First-principles data

Task: estimate the DD-PBE0 on HSE06 geometries result for a defect pair of a Ge dopant on a Zr site and a F interstitial in monoclinic ZrO2 (charge 0, spin 1/2, about C1 symmetry, nucleus: Zr with 7 O at 2.08 to 2.36 Å and 1 F at 2.15 Å, 2.21 Å from the atom with the most spin) (remark: a lower, rearranged state exists; the isotropic part is numerically unsure by about 3 MHz; the isotropic part lacks core polarization).
Answer: ⁹¹Zr isotropic hyperfine coupling constant 12.2 MHz